Computed values

| crystal | space group | case | functional | remark | substitution energy [eV] |
|---|---|---|---|---|---|
| IrCo2NiSi4 | Pm, monoclinic | copper atom occupying a cobalt lattice site (site 1 of 2), 1 of 8 replaced | MACE-MPA-0 (machine-learned potential) | - | 1.24 |
| Pd5InP | P4/mmm, tetragonal | sulfur atom occupying a phosphorus lattice site, 1 of 4 replaced | DFT (r2SCAN) | - | 1.24 |
| SnSi5C6 | P3m1, trigonal | gallium atom occupying a tin lattice site, 1 of 4 replaced | DFT (PBEsol) | doubtful | -1.34 |
| Li2AuP | P63/mmc | Zn substituting for Li, 1 in 16 | DFT (PBE) | - | 1.85 |